Within r2SCAN on r2SCAN+rVV10 geometries, a surface W atom (bonded to 10 W, and to 2 Si of the adsorbate; 0.1 Å above the adsorbate-free surface's top heavy atom) beside reacted Si2H6 (split into 2 × SiH3 (on W)) on bare (110)-oriented tungsten surface (areal coverage of 0.88 per square nanometer) (remark: other products may be lower) is found to have a W Bader charge (ground state) of 0.17 e and a Bader charge on W in the core-hole state, including the charge of the hole of -0.51 e.